First-principles data

InAl3AsSb3 (R3m) by LDA (remark: without LO-TO splitting) -> maximum zone-center phonon frequency (no LO-TO splitting) 339 cm⁻¹
RbCsPtF6 (P312) by SevenNet-0 (machine-learned potential) (remark: without LO-TO splitting) -> maximum zone-center phonon frequency (no LO-TO splitting) 551 cm⁻¹